DFT results

amorphous SiO₂ with 4.1 OH/nm², reaction O-H* + RuCp2 → O-Ru(C5H5)* + CpH (RuCp2 = bis(cyclopentadienyl)ruthenium) at a full inhibitor layer of acetic acid (bound by AcOH + OH* → C2H3O2* + H2O; 3.4 per nm²), less one molecule per cell,, 1.45 nm² cell
functional: r2SCAN+rVV10
remark: one patch of a glass that a learned potential made; the slab has a lower form
transition-state Bader charge of the reacting O atom: -1.47 e
transition-state Bader charge of the reacting H atom: 0.44 e
transition-state Bader charge of the reacting Ru atom: 0.80 e
transition-state Bader charge of the reacting C atom: -0.20 e

amorphous HfO₂ with 6.7 OH/nm², reaction O-H* + HfCp(NMe2)3 → O-Hf(C5H5)(NMe2)2* + HNMe2 (HfCp(NMe2)3 = (cyclopentadienyl)tris(dimethylamido)hafnium) at a full inhibitor layer of ethanol (bound by EtOH + OH* → C2H5O* + H2O; 5.9 per nm²), 1.19 nm² cell
functional: r2SCAN+rVV10
remark: a surface atom is drawn up, over an unknown barrier; an unconfirmed saddle; one patch of a glass that a learned potential made
transition-state Bader charge of the reacting O atom: -1.29 e
transition-state Bader charge of the reacting H atom: 0.53 e
transition-state Bader charge of the reacting Hf atom: 2.37 e
transition-state Bader charge of the reacting N atom: -1.24 e